Simulation summary

According to PBEsol, a Zr dopant on a Sc site (ZrSc) (site 1 of 2) in ordered Sc0.8Al0.2N [R-3m, no. 166] (25% Zr) has a lattice constant a of 3.121 angstrom, a lattice constant c of 38.12 angstrom, an average of the 6 shortest interatomic distances from the doping site of 2.240 angstrom and a volume change per atom of 1.310 %. According to vdW-DF2, a (11-20)-oriented ordered Hg0.25Cd0.5Zn0.25O surface [P3m1, no. 156] (3.5 Å film) has a CBM depth below vacuum of 4.2 eV. At the PBE level, a (100)-oriented RhNiAs surface [P4/nmm, no. 129] (8.9 Å film) shows an average DOS within approximately ±0.2 eV of the Fermi level of 0.543 states/eV per atom. At the Stillinger-Weber (force field) level, a (010)-oriented ordered ZnS0.75Se0.25 surface [Cm, no. 8] (9.8 Å film) shows a surface energy σ of 1.1 J/m^2.